Calculated properties

[GGA-PBEsol] Sr2ZrTiO6 (I4/m, tetragonal): volume = 12.8 Å³ per atom